CaRuB (space group P-6m2, hexagonal) by r2SCAN -> width of the photon-energy range with hyperbolic dispersion 0.47 eV, mean ε2 over 800–2500 nm (interband only, no Drude term) 5.0
URh2Si2 (space group I4/mmm, tetragonal) by r2SCAN -> width of the photon-energy range with hyperbolic dispersion 0.00 eV, mean ε2 over 800–2500 nm (interband only, no Drude term) 37
VMn3Rh4 (space group Pmmm, orthorhombic) by r2SCAN -> width of the photon-energy range with hyperbolic dispersion 0.00 eV, mean ε2 over 800–2500 nm (interband only, no Drude term) 45
Sc2Zn3In3 (space group Pm) by r2SCAN -> width of the photon-energy range with hyperbolic dispersion 0.00 eV, mean ε2 over 800–2500 nm (interband only, no Drude term) 38